At the r²SCAN level, CaLaGa2Si2 (P-3m1) shows a crystal density of 4.691 g/cc, a mean nearest-neighbour (NN) spacing of 2.654 angstrom and an average distance from Ga to its 3 nearest neighbors of 2.402 angstrom.